DFT results

r²SCAN+SOC predicts that a neutral C vacancy (site 1 of 3) in Nb2Ti3C5 (space group R-3m) (40-atom cell) has a density of states within about 0.4 eV of the Fermi level of 0.287 states/eV per atom.
MS-PBEl predicts that the (010) surface of Ta5Rh (space group Cmmm, #65) (6.8 Å film) has a density of states within about 0.2 eV of the Fermi level of 0.995 states/eV per atom.
SevenNet-0 (machine-learned potential) gives Ag5Cu4 (space group P-3m1, #164) a bulk modulus of 104 GPa.
DFT-HSE06 gives the (110) surface of Fr2NaFeCl6 (space group Fm-3m) (14.6 Å film) a largest spin moment on one atom of 4.192 μB.
DFT-PBEsol predicts that Pb6Sn6S8TeSe3 (space group Cm, #8) has a formation energy of -0.49 eV per atom.
DFT-PBEsol predicts that a neutral calcium antisite on the silver site in CaAgZn4 (space group F-43m, #216) (24-atom cell) has a density of states within about 0.4 eV of the Fermi level of 0.374 states/eV per atom.
HISS predicts that a freestanding sheet of Cu2ZrS3 (space group P21/m, #11) (2 layers) (remark: doubtful: the cells may differ in a second way, such as a distortion that only some of them made, so their differences needn't come from the stated change) has a calculated band gap of 1.76 eV.
DFT-HSE06 predicts that a neutral germanium antisite on the molybdenum site (next to 10 Si) in W2Mo2GeSi7 (space group P4mm, #99) (48-atom cell) has a density of states within about 0.4 eV of the Fermi level of 0.158 states/eV per atom.
HISS predicts that a neutral zinc antisite on the aluminum site in Ca5Zn2Al (space group Fmmm, #69) (32-atom cell) has a density of states within about 0.4 eV of the Fermi level of 0.599 states/eV per atom.
DFT-r2SCAN predicts that YSc2AlInN5 (space group C2/m) has a volume of 11.7 Å³ per atom.
DFT-HSE06 predicts that the (100) surface of Ti2TaGe2 (space group P4/mbm) (13.5 Å film) (remark: doubtful: it includes the strain energy of another functional's geometry) has a surface energy of 2.61 J/m².
DFT-HSE06 gives Cs3Ag2Cl3IBr (space group I-4m2) a calculated band gap of 2.83 eV.
PBEsol+DMFT gives a carbon substitutional on oxygen (site 3 of 4) in BaNb7O9 (space group P4/mmm, #123) (11.1% C) a largest lasting moment of a d shell in the paramagnet of 0.152 μB and a largest instantaneous moment of a d shell of 1.639 μB.
MS0 predicts that an aluminum substitutional on platinum in Bi2Pt2O7 (space group Fd-3m, #227) (1 in 8) has a calculated widest gap near the Fermi level of 1.015 eV and a calculated gap between filled and empty levels of 0.000 eV.
PBEsol+DMFT predicts that Hf5MoN6 (space group P-62m, #189) has a largest lasting moment of a d shell in the paramagnet of 0.099 μB, a largest instantaneous moment of a d shell of 1.621 μB and a mass enhancement of the quasiparticles of 1.031.
rev-vdW-DF2 predicts that NbPtS2Se2 (space group Cm) (remark: doubtful: it relaxed to a cell whose proportions differ from the given one's by over 8%) has a volume of 20.4 Å³ per atom.
WC predicts that LaYO3 (space group Pmn21, #31) (remark: doubtful: it includes the strain energy of another functional's geometry) has an energy of mixing from Y2O3 and La2O3 in the Pnma structure of 36.75 meV/atom.
DFT-r2SCAN gives a zinc substitutional on gallium in Ag2GaGeTe4 (space group I-4, #82) (1 in 4) a density of states within about 0.4 eV of the Fermi level of 0.306 states/eV per atom.
DFT-PBEsol predicts that the (11-20) surface of Pb4SnS2Se3 (space group R-3m, #166) (4.2 Å film) has an ionization potential of 4.64 eV.
DFT-HSE06 gives the (11-20) surface of Pb2Cd2SnSe5 (space group R-3m) (6.3 Å film) (remark: doubtful) a calculated band gap of 0.25 eV.
MS0 gives KNaLaNbO5 (space group P4/nmm) (remark: doubtful: it includes the strain energy of another functional's geometry) a formation energy of -2.91 eV per atom.
DFT (LDA) gives Pd substituting for Ge in Hf2Ge (space group I4/mcm) (12.5% Pd) a density of states within about 0.4 eV of the Fermi level of 0.619 states/eV per atom.
DFT-PBEsol gives TiSnSi2O8 (space group Pmmm, #47) a hole mass (harmonic mean over directions) of 1.729 m_e, a shear modulus (Hill average) of 124.4 GPa, a Young's modulus (Hill average) of 317.6 GPa, a highest zone-centre vibration of the computed cell of 904.6 cm⁻¹, a Poisson's ratio (Hill average) of 0.276 and a longitudinal speed of sound in a polycrystal of 8.960 km/s.
N12 gives the (110) surface of Cu4Al (space group I4/m, #87) (12.2 Å film) a work function of 3.91 eV.
DFT (LDA) gives the (010) surface of Ca3Zn2Si4 (space group C2/m, #12) (6.1 Å film) (remark: doubtful: the cell's symmetry or starting geometry may have kept it from a lower structure) a work function of 3.97 eV.
SevenNet-l3i5 (machine-learned potential) predicts that LaFePtB2 (space group F222, #22) has a volume of 15.4 Å³ per atom.
r²SCAN+rVV10+SOC gives Sr8In2P (space group P-1) a density of states within about 0.4 eV of the Fermi level of 0.779 states/eV per atom.
r²SCAN+rVV10 gives MoSnS4 (space group Pmmn) a density of states within about 0.4 eV of the Fermi level of 0.387 states/eV per atom.
DFT (LDA) gives Ca5Bi3 (space group P63/mcm, #193) a density of states within about 0.4 eV of the Fermi level of 0.333 states/eV per atom.
DFT-r2SCAN gives the (11-20) surface of MnCo3 (space group P-6m2, #187) (3.7 Å film) a work function of 3.92 eV.
DFT-r2SCAN predicts that the (11-20) surface of KTaO3 (space group R-3) (10.9 Å film) has an ionization potential of 6.79 eV.
PET-OMat-S (machine-learned potential) predicts that Ni2Sn2Sb (space group P21/m, #11) has a shear modulus (Hill average) of 27.39 GPa, a Young's modulus (Hill average) of 73.92 GPa, a Poisson's ratio (Hill average) of 0.349, a longitudinal speed of sound in a polycrystal of 3.810 km/s, a transverse speed of sound in a polycrystal of 1.834 km/s and an elastic Debye temperature of 228.3 K.